DFT results

PET-OMat-S (machine-learned potential) predicts that ZnCo2Lu3 [P4/mmm] has a volume of 19 Å³/atom.

r2SCAN gives Mo5Al [Cmmm] a volume of 15 Å³/atom.

PET-MAD-S 1.6 (machine-learned potential) gives PbGe3Si14C2 [Pm] (under biaxial strain of +1% in the (100) plane) a volume of 20 Å³/atom.

r2SCAN predicts that ZnSnPb5Se7 [R3m] (+2% [0001] uniaxial strain) has a volume of 28 Å³/atom.